{"compound": "CuPt-ordered In2PAs", "space_group": "#160", "system": "(11-20) surface plane, 6.3 Å slab", "method": "PBEsol", "nearest-neighbor distance averaged over all atoms [angstrom]": 2.555, "vertical distance between the film's topmost and bottommost nuclei [angstrom]": 4.833, "shortest interatomic distance [angstrom]": 2.512}